We ran PET-MAD-S 1.6 (machine-learned potential) on Nb substituting for W in Fr2WF6 [Fm-3m] (1 in 4) and found that its substitution energy is -3.60 eV.
We ran r²SCAN on a neutral Sc-on-Mg antisite in tetragonal Sc₂La₅Mg [I4mm] (32-atom cell) and found that its DOS within ~0.4 eV of E_F is 1.231 states/eV per atom.
When the (100) orthorhombic Ti₂HfSiO₈ surface [Cmm2] (9.6 Å film) is calculated with rMS-RPBEl, the E_vac − E_CBM is 5.57 eV.
When a Ge-on-Zn substitution (site 2 of 8) in trigonal ZnS (zinc sulfide) [P3m1] (12.5% Ge) is calculated with HSE06 (remark: doubtful: the cells may differ in a second way, such as a distortion that only some of them made, so their differences needn't come from the stated change), the calculated largest spacing between adjacent energy levels near the Fermi level is 2.224 eV and the calculated gap between the highest occupied and lowest unoccupied levels is 2.224 eV. Experimentally, undoped ZnS (phase not stated) has a band gap of 3.54 eV (300 K, direct).